[r2SCAN with half a core hole] a-InGaZnO₄, O atom (neighbours Zn at 2.10 Å (which has 4 O), In at 2.11 Å (4 O), In at 2.28 Å (5 O), In at 2.42 Å (5 O); 2.45 Å from the defect) at an O vacancy (charge 0; the missing O was bonded to 3 In; nearest metals In at 1.7 Å, In at 1.8 Å, In at 2.1 Å, Zn at 3.1 Å and In at 3.2 Å) (remark: such values missed their lab check; a learned potential made the glass): O K-edge NEXAFS onset shift referenced to the same atom without the defect = -0.55 eV, O K-edge absorption centroid shift relative to the same atom without the defect = -0.63 eV